Calculated properties

Task: estimate the ωB97M-V//PBE0-D3(BJ) result for the gas-phase reaction MoCl2 → MoCl + Cl.
Answer: bond dissociation enthalpy at 298 K 384.6 kJ/mol, Gibbs energy of reaction at 298 K and 1 bar 352 kJ/mol, Gibbs energy of reaction at 500 K and 1 bar 328 kJ/mol and Gibbs energy of reaction at 700 K and 1 bar 305 kJ/mol

Task: estimate the ωB97M-V//ωB97X-D3(BJ) result for the gas-phase dissociative ionization e⁻ + RuCl2(CO)3 → RuCl2(CO)2⁺ + CO + 2 e⁻ (remark: not checked against measurements; a ground state's spin is unsure).
Answer: thermochemical threshold energy at 0 K 10.62 eV

Task: estimate the hybrid DFT (HSE06) result for a substitutional fluorine impurity (F_O) in low-density (4.75 g cm⁻³) amorphous InGaZnO4 (O site, original bond lengths 1.82 Å (Ga), 2.07 Å (In), 2.17 Å (In)) (remark: a learned potential made the glass; not checked against measurements; one site in one model).
Answer: transition level below conduction band (+1/-1) 0.07 eV

Task: estimate the DFT (PBEsol) result for polar orthorhombic (Pca21) ZrO2 with Gd on 6.25% of the cation sites and compensating vacancies on 1.56% of the O sites ((001) film at -2% biaxial strain, one quasi-random Zr30Gd2O63 cell, uniform polarization reversal with the polar and spacer layers swapping roles) (remark: the same calculation in r2SCAN+rVV10 missed its lab check; real films switch at far lower fields).
Answer: intrinsic coercive field from the path's steepest slope (forward) 7.4 MV/cm and intrinsic coercive field from the path's steepest slope (backward) 5.0 MV/cm